Computed values

## rhombohedral Ba2BiGaO6 in R-3m, No. 166
r²SCAN results
density-of-states mass of conduction electrons: 0.27 m₀
effective density of states in the conduction band at 300 K: 3.6e+18 per cm³
CB1–CB2 separation: 1.44 eV
m_h*: 2.7 m₀
density of states effective mass of holes: 3.8 m₀
effective density of states in the valence band at 300 K: 1.8e+20 per cm³

## cubic SrCaAuAs in F-43m, No. 216
r2SCAN+rVV10 results
density-of-states mass of conduction electrons: 1.2 m₀
effective density of states in the conduction band at 300 K: 3.4e+19 per cm³
CB1–CB2 separation: 1.17 eV
m_h*: 0.17 m₀
density of states effective mass of holes: 0.68 m₀
effective density of states in the valence band at 300 K: 1.4e+19 per cm³

## triclinic C10H20I8S4 in P-1, No. 2
r2SCAN+rVV10 results
density-of-states mass of conduction electrons: 9.4 m₀
effective density of states in the conduction band at 300 K: 7.2e+20 per cm³
CB1–CB2 separation: 0.00 eV
m_h*: 2.4 m₀
density of states effective mass of holes: 3.4 m₀
effective density of states in the valence band at 300 K: 1.6e+20 per cm³

## triclinic Rb2IBr8 in P-1, No. 2
r2SCAN+rVV10 results
density-of-states mass of conduction electrons: 7.2 m₀
effective density of states in the conduction band at 300 K: 4.8e+20 per cm³
ΔE to next CB (same spin): 1.49 eV
m_h*: 7.8 m₀
density of states effective mass of holes: 6.5 m₀
effective density of states in the valence band at 300 K: 4.2e+20 per cm³

## monoclinic Fe(NH3)2PO4 in P2_1/c, No. 14
r2SCAN+U results
density-of-states mass of conduction electrons: 31 m₀
effective density of states in the conduction band at 300 K: 4.4e+21 per cm³
ΔE to next CB (same spin): 0.00 eV
m_h*: 11 m₀
density of states effective mass of holes: 11 m₀
effective density of states in the valence band at 300 K: 9.7e+20 per cm³

## monoclinic Ra2UO2(PO4)2 in C2/m, No. 12
r²SCAN results
density-of-states mass of conduction electrons: 42 m₀
effective density of states in the conduction band at 300 K: 6.8e+21 per cm³
CB1–CB2 separation: 0.19 eV
m_h*: 8.2 m₀
density of states effective mass of holes: 11 m₀
effective density of states in the valence band at 300 K: 9.3e+20 per cm³

## rhombohedral Li2ZrTeO6 in R3, No. 146
r²SCAN results
density-of-states mass of conduction electrons: 1.7 m₀
effective density of states in the conduction band at 300 K: 5.5e+19 per cm³
CB1–CB2 separation: 2.09 eV
m_h*: 3.6 m₀
density of states effective mass of holes: 12 m₀
effective density of states in the valence band at 300 K: 1.1e+21 per cm³

## rhombohedral ordered Sr2NBr0.5Cl0.5 in R-3m, No. 166
r²SCAN results
density-of-states mass of conduction electrons: 1.3 m₀
effective density of states in the conduction band at 300 K: 3.7e+19 per cm³
CB1–CB2 separation: 0.50 eV
m_h*: 14 m₀
density of states effective mass of holes: 27 m₀
effective density of states in the valence band at 300 K: 3.5e+21 per cm³

## C7H6N2S2 in P21/c
r2SCAN+rVV10 results
density-of-states mass of conduction electrons: 2.6 m₀
effective density of states in the conduction band at 300 K: 1.1e+20 per cm³
CB1–CB2 separation: 0.00 eV
m_h*: 2.3 m₀
density of states effective mass of holes: 3.2 m₀
effective density of states in the valence band at 300 K: 1.4e+20 per cm³

## rhombohedral TlCaSeCl in R3m, No. 160
r2SCAN+rVV10 results
density-of-states mass of conduction electrons: 2.7 m₀
effective density of states in the conduction band at 300 K: 1.1e+20 per cm³
CB1–CB2 separation: 0.89 eV
m_h*: 0.83 m₀
density of states effective mass of holes: 0.99 m₀
effective density of states in the valence band at 300 K: 2.5e+19 per cm³

## monoclinic manganese(II) arsenate (Mn3(AsO4)2) in P2_1/c, No. 14
r2SCAN+U results
density-of-states mass of conduction electrons: 0.29 m₀
effective density of states in the conduction band at 300 K: 4e+18 per cm³
ΔE to next CB (same spin): 1.21 eV
energy offset to the CBM of the other spin channel: 0.04 eV
m_h*: 2.6 m₀
density of states effective mass of holes: 4.0 m₀

## triclinic C20H30Li2N2O12 in P-1, No. 2
r2SCAN+rVV10 results
density-of-states mass of conduction electrons: 16 m₀
effective density of states in the conduction band at 300 K: 1.5e+21 per cm³
CB1–CB2 separation: 1.23 eV
m_h*: 13 m₀
density of states effective mass of holes: 10 m₀
effective density of states in the valence band at 300 K: 8.3e+20 per cm³

## ZnBeSe2 in Pna21
r²SCAN results
density-of-states mass of conduction electrons: 0.21 m₀
effective density of states in the conduction band at 300 K: 2.4e+18 per cm³
CB1–CB2 separation: 0.18 eV
m_h*: 0.89 m₀
density of states effective mass of holes: 1.3 m₀
effective density of states in the valence band at 300 K: 3.7e+19 per cm³

## triclinic Bi2MnFeO6 in P1, No. 1
r2SCAN+U results
density-of-states mass of conduction electrons: 4.5 m₀
effective density of states in the conduction band at 300 K: 2.4e+20 per cm³
ΔE to next CB (same spin): 0.59 eV
m_h*: 1.7 m₀
density of states effective mass of holes: 3.4 m₀
effective density of states in the valence band at 300 K: 1.6e+20 per cm³

## tetragonal BaGaAlS4 in P4/nbm, No. 125
r2SCAN+rVV10 results
density-of-states mass of conduction electrons: 0.41 m₀
effective density of states in the conduction band at 300 K: 6.7e+18 per cm³
CB1–CB2 separation: 1.82 eV
m_h*: 1.2 m₀
density of states effective mass of holes: 2.7 m₀
effective density of states in the valence band at 300 K: 1.1e+20 per cm³

## monoclinic TlAgHgS2 in C2/m, No. 12
r2SCAN+rVV10 results
density-of-states mass of conduction electrons: 0.34 m₀
effective density of states in the conduction band at 300 K: 4.9e+18 per cm³
CB1–CB2 separation: 0.51 eV
m_h*: 0.56 m₀
density of states effective mass of holes: 1.1 m₀
effective density of states in the valence band at 300 K: 3.1e+19 per cm³

## monoclinic SrBiO(BO3) in C2/m, No. 12
r²SCAN results
density-of-states mass of conduction electrons: 0.93 m₀
effective density of states in the conduction band at 300 K: 2.2e+19 per cm³
CB1–CB2 separation: 1.27 eV
m_h*: 3.8 m₀
density of states effective mass of holes: 10 m₀
effective density of states in the valence band at 300 K: 8.4e+20 per cm³

## tetragonal Rb2OsO2Br4 in I4/mmm, No. 139
r2SCAN+rVV10 results
density-of-states mass of conduction electrons: 2.4 m₀
effective density of states in the conduction band at 300 K: 9.1e+19 per cm³
CB1–CB2 separation: 0.10 eV
m_h*: 2.3 m₀
density of states effective mass of holes: 5.5 m₀
effective density of states in the valence band at 300 K: 3.2e+20 per cm³

## monoclinic Bi2Cu(SeO3)4 in P2_1/c, No. 14
r²SCAN results
density-of-states mass of conduction electrons: 5.4 m₀
effective density of states in the conduction band at 300 K: 3.2e+20 per cm³
ΔE to next CB (same spin): 0.04 eV
energy offset to the CBM of the other spin channel: 1.93 eV
m_h*: 6.7 m₀
density of states effective mass of holes: 4.7 m₀

## Mn2GaCrO6 in P1
r2SCAN+U results
density-of-states mass of conduction electrons: 6.3 m₀
effective density of states in the conduction band at 300 K: 4e+20 per cm³
ΔE to next CB (same spin): 0.15 eV
m_h*: 6.5 m₀
density of states effective mass of holes: 12 m₀
effective density of states in the valence band at 300 K: 1e+21 per cm³

## triclinic RbPH in P1, No. 1
r2SCAN+rVV10 results
density-of-states mass of conduction electrons: 0.84 m₀
effective density of states in the conduction band at 300 K: 1.9e+19 per cm³
CB1–CB2 separation: 0.91 eV
m_h*: 2.6 m₀
density of states effective mass of holes: 2.9 m₀
effective density of states in the valence band at 300 K: 1.3e+20 per cm³

## orthorhombic Cs2KU2O7 in Cmcm, No. 63
r2SCAN+U results
density-of-states mass of conduction electrons: 33 m₀
effective density of states in the conduction band at 300 K: 4.7e+21 per cm³
ΔE to next CB (same spin): 0.00 eV
energy offset to the CBM of the other spin channel: 0.04 eV
density of states effective mass of holes: 30 m₀
effective density of states in the valence band at 300 K: 4.2e+21 per cm³

## triclinic Ag2PHSe4 in P1, No. 1
r²SCAN results
density-of-states mass of conduction electrons: 0.31 m₀
effective density of states in the conduction band at 300 K: 4.4e+18 per cm³
CB1–CB2 separation: 0.62 eV
m_h*: 1.1 m₀
density of states effective mass of holes: 1.6 m₀
effective density of states in the valence band at 300 K: 5e+19 per cm³

## monoclinic Rb2PuO3 in C2/m, No. 12
r²SCAN results
density-of-states mass of conduction electrons: 12 m₀
effective density of states in the conduction band at 300 K: 1e+21 per cm³
ΔE to next CB (same spin): 0.13 eV
energy offset to the CBM of the other spin channel: 1.12 eV
m_h*: 10 m₀
density of states effective mass of holes: 8.4 m₀